DFT results

DD-RSH-CAM gives Ru on As's site in monoclinic As2Se3 (space group P21/c) (on the 4e site with 3 Se neighbours at a mean 2.42 Å) (remark: this charge state isn't settled) a nearest-neighbour distance dNN of Ru (neighbour: Se), charge -3 of 2.40 Å and a Δr(Ru) from the lattice site, q = -3 of 0.18 Å.

HSE06 predicts that Ru on Ge's site in alpha-GeSe (space group Pnma) has a nearest-neighbour distance dNN of Ru (neighbour: Se), charge 0 of 2.50 Å, a Δr(Ru) from the lattice site, q = 0 of 1.02 Å, a nearest-neighbour distance dNN of Ru (neighbour: Ge), charge -1 of 2.46 Å, a Δr(Ru) from the lattice site, q = -1 of 1.03 Å, a nearest-neighbour distance dNN of Ru (neighbour: Ge), charge -2 of 2.40 Å and a Δr(Ru) from the lattice site, q = -2 of 1.05 Å.